First-principles data

r²SCAN+rVV10 gives Ca$_{5}$Se$_{4}$S [Immm] (at 600 K) a lattice thermal conductivity (κ$_{l}$) along [100] of 5.8 W/mK, a b-axis lattice thermal conductivity of 6.0 W/mK and a phonon thermal conductivity parallel to c of 4.4 W/mK. r²SCAN+rVV10 predicts that TiO(IO3)2 [Cmc21] (at 300 K) has a κ$_{lat}$ of 3.2 W/mK, an isotopically pure κ$_{ph}$ of 3.2 W/mK, a lattice thermal conductivity at a grain size of 100 nm of 2.5 W/mK, a phonon thermal diffusivity D$_{ph}$ of 1.5 mm²/s, an isochoric volumetric heat capacity of 2.14 MJ/(m³ K) and a heat-capacity-weighted anharmonic linewidth (% of frequency) of 2.5.